Within DFT (PBEsol), a neutral vacancy on the ruthenium sublattice (VRu) in FeRuS$_4$ in P2/m, No. 10 (biaxially strained by +1.5% in the (010) plane (ordered-cell indices), supercell of 24 atoms) is found to have a mean outward relaxation of the nearest neighbours around the defect of 0.029 Å and a greatest distance moved by any host atom of 0.116 Å.
A neutral vacancy on the lead sublattice (VPb) in PbBaO$_3$ in Imma, No. 74 (30-atom host supercell) was studied in r2SCAN meta-GGA, where its mean outward relaxation of the nearest neighbours around the defect equals 0.114 Å and its greatest distance moved by any host atom equals 0.330 Å.
Within DFT (PBE), a neutral selenium-on-palladium antisite (SePd) in cubic PdSe$_2$ (24-atom host supercell) is found to have a mean outward relaxation of the nearest neighbours around the defect of 0.146 Å and a greatest distance moved by any host atom of 0.147 Å.
A neutral molybdenum-on-tantalum antisite (MoTa) in Mo$_3$TaN$_4$ in P$\bar{6}$m2, No. 187 (32-atom host supercell) was studied in DFT (PBEsol), where its mean outward relaxation of the nearest neighbours around the defect equals -0.010 Å and its greatest distance moved by any host atom equals 0.020 Å.